Calculations on the gas-phase ligand exchange Ru(CH3)Cp(CO)2 + SiH3N(CH3)2 → Ru(N(CH3)2)Cp(CO)2 + SiH3CH3 with PW6B95-D3(BJ)//ωB97X-D3(BJ) (remark: not checked against measurements) yield a H(TS) − H(separated reactants) at 298 K on the singlet (S = 0) surface of 237.0 kJ mol⁻¹.

Calculations on the reaction H2O(g) → O(surface) + H2(g) on initially bare Ta(110), after adsorbing 26.1 O per nm² (0.92 nm² cell) with r²SCAN+rVV10 (remark: this method missed its lab check; a rebuilt layer, which a real surface needn't reach) yield an average ΔE of reaction over the coverage range from zero to the present coverage of -2.14 eV.

With G0W0@ωB97X-D3(BJ)//ωB97X-D3(BJ), we obtain for gaseous SiHF2I (name: difluoroiodosilane) a binding energy of occupied level 1, counted from the highest, with levels of like energy grouped of 10.7 eV, a binding energy of occupied level 2, counted from the highest, with levels of like energy grouped of 12.5 eV, a binding energy of occupied level 3, counted from the highest, with levels of like energy grouped of 15.0 eV, a binding energy of occupied level 4, counted from the highest, with levels of like energy grouped of 15.9 eV, a binding energy of occupied level 5, counted from the highest, with levels of like energy grouped of 16.3 eV and a binding energy of occupied level 6, counted from the highest, with levels of like energy grouped of 17.1 eV.

Calculations on a Hᵢ-O_As pair in AlAs (charge +2, Cs symmetry, local vibrational mode: the 7th highest of 7, in a phonon gap) with r²SCAN yield a proportion of the vibrational mode's kinetic energy carried by an Al neighbour 1.93 Å away from the O of the defect (greater share of 2 such neighbours) of 0.18, a fractional contribution to the mode's kinetic energy from the smaller contributor of 2 aluminum atoms 1.93 Å from the defect's oxygen of 0.16, a fractional contribution of the defect's oxygen atom to the kinetic energy of the mode of 0.12, a modal KE fraction (nearby As, maximum of 4 values) of 0.11, a normalized kinetic energy distribution (KED) weight of the As atom contributing 2nd most to the mode out of 4 nearby of 0.11 and a fraction of the mode's kinetic energy on a nearby As atom (3rd largest contribution among 4 such atoms) of 0.05.

With G0W0@ωB97X-D3(BJ)//ωB97X-D3(BJ), we obtain for gaseous ZrCpBr (name: bromo(cyclopentadienyl)zirconium) (remark: not checked against measurements) a binding energy of occupied level 1, counted from the highest, with levels of like energy grouped of 6.4 eV, a binding energy of occupied level 2, counted from the highest, with levels of like energy grouped of 6.8 eV, a binding energy of occupied level 3, counted from the highest, with levels of like energy grouped of 9.5 eV, a binding energy of occupied level 4, counted from the highest, with levels of like energy grouped of 10.2 eV, a binding energy of occupied level 5, counted from the highest, with levels of like energy grouped of 10.8 eV and a binding energy of occupied level 6, counted from the highest, with levels of like energy grouped of 13.7 eV.

Calculations on the reaction CBr4(g) → CBr3* + Br* (dissociative adsorption; CBr3 goes to the P atom and Br to the In atom) at two top atoms that face each other across a trough (bare In and bare P) on clean InP(110) (1.47 nm² cell) with r²SCAN+rVV10 yield a zero-point vibrational energy (ZPVE) correction to the barrier height, measured from the adsorbed state of -0.04 eV, a ZPE correction to the apparent activation barrier, measured from the separated reactants of -0.03 eV and a ZPE contribution to the adsorption energy of the precursor state before reaction of 0.01 eV.

Calculations on atomic Cl adsorbed on Co/Si-terminated CoSi(100) precovered with 4.3 PF3 per nm² (1.17 nm² cell) with rev-vdW-DF2 (remark: this method missed its lab check on clean surfaces) yield a surface binding energy of the adsorbate, Eb (negative if bound) of -3.43 eV and a change in adsorption energy relative to the clean surface (positive = weaker binding) of 0.02 eV.

Calculations on Zr–CH₃C(CH₂)CH₃ bond cleavage in Zr(CH₃C(CH₂)CH₃)Br₃* to ZrBr₃* + CH₃C(CH₂)CH₃* on the Al-terminated (110) surface of D023-ZrAl₃ with optB88-vdW//rev-vdW-DF2 (remark: this method puts whole depositions too far uphill) yield a ΔE of reaction with adsorbates at infinite separation of 0.37 eV.